Simulation summary

According to r2SCAN on HSE06 geometries, the Al<sub>Si</sub>–Li<sub>i</sub> center in alpha-quartz silicon dioxide (#154) (charge +1, spin 1/2, about C1 symmetry, nucleus: O with 1 Si at 1.61 Å, 1 Al at 1.73 Å and 1 Li at 1.96 Å, 2.76 Å from the atom with the most spin) (remark: HSE06, which gave the structure, may spread the hole too far; in a test radical the isotropic part was over 25% off the all-electron value) has a ¹⁷O Fermi contact term of -9.68 MHz and a ¹⁷O dipolar hyperfine coupling T (A∥ = a<sub>iso</sub> + 2T) of -16.4 MHz.
At the DFT-HSE06 level, vanadium replacing Ge in rutile germania (#136) (charge 0, spin 1/2, about D2h symmetry, nucleus: O with 2 Ge at 1.87 to 1.90 Å and 1 V at 1.91 Å, 1.91 Å from the atom with the most spin, mean of 4 alike) shows a ¹⁷O Fermi contact term of 6.61 MHz, a ¹⁷O dipolar hyperfine coupling T (A∥ = a<sub>iso</sub> + 2T) of 2.51 MHz, a ¹⁷O quadrupole coupling constant of 5.12 MHz, an asymmetry parameter η of 0.73, a spin-up minus spin-down electron count in the atom's Voronoi cell of 0.000 electrons and a s-projected spin magnetization within the atom's PAW sphere of -0.001 electrons.
At the DFT-HSE06 level, Zn<sub>Hf</sub> in HZO (HfZrO<sub>4</sub>) (#7) (polar orthorhombic phase, Hf and Zr in alternate (001) planes, charge -1, spin 1/2, about C1 symmetry, nucleus: O with 2 Zr at 2.05 to 2.14 Å and 1 Hf at 2.15 Å, 2.77 Å from the atom with the most spin) (remark: this charge is never the stable one) shows a ¹⁷O Fermi contact term of -5.48 MHz, a ¹⁷O dipolar hyperfine coupling T (A∥ = a<sub>iso</sub> + 2T) of -4.36 MHz, a ¹⁷O quadrupole coupling constant of 2.23 MHz, an asymmetry parameter η of 0.73, a spin-up minus spin-down electron count in the atom's Voronoi cell of 0.022 electrons and a s-projected spin magnetization within the atom's PAW sphere of 0.001 electrons.
According to DD-PBE0 on HSE06 geometries, the C<sub>O</sub>–Ti<sub>Hf</sub> center in polar orthorhombic hafnia (#29) (charge -1, spin 1/2, on the O site with 3 Hf at a mean 2.10 Å, about C1 symmetry, nucleus: O with 4 Hf at 2.13 to 2.25 Å, 2.86 Å from the atom with the most spin) (remark: this charge is never the stable one; the electron may be partly the host's own) has a ¹⁷O Fermi contact term of -9.39 MHz, a ¹⁷O dipolar hyperfine coupling T (A∥ = a<sub>iso</sub> + 2T) of -3.15 MHz, a ¹⁷O quadrupole coupling constant of -1.21 MHz and a spin-up minus spin-down electron count in the atom's Voronoi cell of 0.023 electrons.
According to PBEsol on HSE06 geometries, Mn<sub>Hf</sub> in hafnon (hafnium orthosilicate) (charge +1, spin 2, about Cs symmetry, nucleus: O with 1 Si at 1.65 Å, 1 Mn at 1.90 Å and 1 Hf at 2.38 Å, 1.9 Å from the atom with the most spin) (remark: the ground state is unsure) has a ¹⁷O Fermi contact term of 0.48 MHz, a ¹⁷O dipolar hyperfine coupling T (A∥ = a<sub>iso</sub> + 2T) of 2.15 MHz, a ¹⁷O quadrupole coupling constant of -4.65 MHz and a spin-up minus spin-down electron count in the atom's Voronoi cell of 0.051 electrons.
According to DFT-HSE06, the Ca<sub>Ga</sub>–In<sub>Ga</sub> center in beta-gallium(III) oxide (charge +1, spin 1, on the Ga site with 6 O at a mean 2.00 Å and the Ga site with 6 O at a mean 2.00 Å, about C1 symmetry, nucleus: O with 2 Ga at 1.91 to 2.08 Å and 1 Ca at 2.32 Å, with the most spin) has a ¹⁷O Fermi contact term of -27.5 MHz, a ¹⁷O dipolar hyperfine coupling T (A∥ = a<sub>iso</sub> + 2T) of -63.4 MHz, a ¹⁷O quadrupole coupling constant of -14.3 MHz, an asymmetry parameter η of 0.53, a spin-up minus spin-down electron count in the atom's Voronoi cell of 0.860 electrons and a s-projected spin magnetization within the atom's PAW sphere of 0.013 electrons.
According to DFT-HSE06, C on O's site next to Ga on Zr's site in monoclinic ZrO2 (P21/c) (charge +2, spin 1/2, on the O site with 3 Zr at a mean 2.09 Å, about C1 symmetry, nucleus: O with 1 C at 1.34 Å and 2 Zr at 2.10 to 2.40 Å, 1.34 Å from the atom with the most spin) has a ¹⁷O Fermi contact term of -11.3 MHz, a ¹⁷O dipolar hyperfine coupling T (A∥ = a<sub>iso</sub> + 2T) of -19.1 MHz, a ¹⁷O quadrupole coupling constant of -7.38 MHz, an asymmetry parameter η of 0.64, a spin-up minus spin-down electron count in the atom's Voronoi cell of 0.108 electrons and a s-projected spin magnetization within the atom's PAW sphere of 0.002 electrons.
At the DFT-HSE06 level, the N<sub>O</sub>–Ti<sub>Mg</sub> center in magnesia (MgO) (#225) (charge -1, spin 1, about C2 symmetry, nucleus: O with 6 Mg at 2.06 to 2.14 Å, 4.71 Å from the atom with the most spin, mean of 2 alike) shows a ¹⁷O Fermi contact term of -0.93 MHz, a ¹⁷O dipolar hyperfine coupling T (A∥ = a<sub>iso</sub> + 2T) of -0.15 MHz, a ¹⁷O quadrupole coupling constant of 0.45 MHz, an asymmetry parameter η of 0.38, a spin-up minus spin-down electron count in the atom's Voronoi cell of 0.001 electrons and a p-projected spin magnetization within the atom's PAW sphere of 0.001 electrons.
According to r2SCAN on HSE06 geometries, Tc<sub>Ti</sub> in rutile titania (charge -1, spin 1, about D2h symmetry, nucleus: O with 2 Ti at 1.87 to 1.94 Å and 1 Tc at 2.05 Å, 2.05 Å from the atom with the most spin, mean of 4 alike) (remark: in a test radical the isotropic part was over 25% off the all-electron value) has a ¹⁷O Fermi contact term of -2.83 MHz and a ¹⁷O dipolar hyperfine coupling T (A∥ = a<sub>iso</sub> + 2T) of -2.51 MHz.
At the PBEsol on HSE06 geometries level, the Li<sub>Zn</sub>–Sn<sub>Ga</sub> center in IGZO (InGaZnO<sub>4</sub>) (#10) (Ga and Zn ordered in rows, charge +1, spin 1/2, about C1 symmetry, nucleus: O with 2 Ga at 1.97 to 1.98 Å and 1 Li at 2.14 Å, with the most spin) shows a ¹⁷O Fermi contact term of -20.3 MHz, a ¹⁷O dipolar hyperfine coupling T (A∥ = a<sub>iso</sub> + 2T) of -67.9 MHz, a ¹⁷O quadrupole coupling constant of -4.29 MHz and a spin-up minus spin-down electron count in the atom's Voronoi cell of 0.454 electrons.
According to DFT-HSE06, the N<sub>O</sub>–Si<sub>La</sub> center in A-type lanthana (charge +1, spin 1/2, on the O site with 6 La at a mean 2.73 Å, about Cs symmetry, nucleus: O with 4 La at 2.33 to 2.41 Å, 3.0 Å from the atom with the most spin, mean of 2 alike) (remark: this charge is never the stable one) has a ¹⁷O Fermi contact term of -0.17 MHz, a ¹⁷O dipolar hyperfine coupling T (A∥ = a<sub>iso</sub> + 2T) of -0.88 MHz, a ¹⁷O quadrupole coupling constant of 0.29 MHz, an asymmetry parameter η of 0.89, a spin-up minus spin-down electron count in the atom's Voronoi cell of 0.004 electrons and a p-projected spin magnetization within the atom's PAW sphere of 0.003 electrons.
According to PBEsol on HSE06 geometries, the C<sub>O</sub>–Y<sub>Al</sub> center in α-aluminum oxide (#167) (charge +1, spin 1/2, about C1 symmetry, nucleus: O with 1 C at 1.54 Å and 3 Al at 1.88 to 2.07 Å, 1.54 Å from the atom with the most spin) (remark: a lower, rearranged state exists) has a ¹⁷O Fermi contact term of -1.00 MHz, a ¹⁷O dipolar hyperfine coupling T (A∥ = a<sub>iso</sub> + 2T) of -7.38 MHz, a ¹⁷O quadrupole coupling constant of -8.04 MHz and a spin-up minus spin-down electron count in the atom's Voronoi cell of 0.036 electrons.
According to PBEsol on HSE06 geometries, Mn<sub>Si</sub> in sinoite (disilicon dinitride oxide) (charge +1, spin 1, about C1 symmetry, nucleus: O with 1 Si at 1.66 Å and 1 Mn at 1.68 Å, 1.68 Å from the atom with the most spin) has a ¹⁷O Fermi contact term of -1.95 MHz, a ¹⁷O dipolar hyperfine coupling T (A∥ = a<sub>iso</sub> + 2T) of 2.78 MHz, a ¹⁷O quadrupole coupling constant of -4.11 MHz and a spin-up minus spin-down electron count in the atom's Voronoi cell of 0.038 electrons.
At the PBEsol on HSE06 geometries level, the F<sub>O</sub>–F<sub>O</sub> center in zircon (ZrSiO<sub>4</sub>) (charge +1, spin 1/2, about C2 symmetry, nucleus: O with 1 Si at 1.63 Å and 2 Zr at 2.13 to 2.26 Å, 4.35 Å from the atom with the most spin, mean of 2 alike) (remark: this charge is never the stable one) shows a ¹⁷O Fermi contact term of -1.72 MHz, a ¹⁷O dipolar hyperfine coupling T (A∥ = a<sub>iso</sub> + 2T) of -0.11 MHz, a ¹⁷O quadrupole coupling constant of -2.49 MHz and a spin-up minus spin-down electron count in the atom's Voronoi cell of 0.001 electrons.
According to DFT-HSE06, the N<sub>O</sub>–N<sub>O</sub> center in tetragonal rutile stannic oxide (charge -1, spin 1/2, about Cs symmetry, nucleus: O with 3 Sn at 2.06 to 2.07 Å, 2.95 Å from the atom with the most spin, mean of 2 alike) has a ¹⁷O Fermi contact term of -2.62 MHz, a ¹⁷O dipolar hyperfine coupling T (A∥ = a<sub>iso</sub> + 2T) of -2.34 MHz, a ¹⁷O quadrupole coupling constant of 6.54 MHz, an asymmetry parameter η of 0.06, a spin-up minus spin-down electron count in the atom's Voronoi cell of 0.012 electrons and a p-projected spin magnetization within the atom's PAW sphere of 0.009 electrons.
According to r2SCAN on HSE06 geometries, Cu<sub>Y</sub> in cubic yttria (charge +1, spin 1/2, on the Y site with 6 O at a mean 2.28 Å, about C1 symmetry, nucleus: O with 1 Cu at 1.90 Å and 3 Y at 2.29 to 2.41 Å, 3.09 Å from the atom with the most spin) (remark: in a test radical the isotropic part was over 25% off the all-electron value) has a ¹⁷O Fermi contact term of -3.25 MHz and a ¹⁷O dipolar hyperfine coupling T (A∥ = a<sub>iso</sub> + 2T) of -3.85 MHz.